DFT results

Calculations on Sr3Ir4Si4 (space group I-43m) with r2SCAN yield a shear modulus of elasticity of 61.8 GPa, an elastic modulus of 160 GPa, a ν of 0.30, a density of 8.79 g/cm³, a bulk modulus of elasticity of 132 GPa and a universal anisotropy index A^U of 0.06.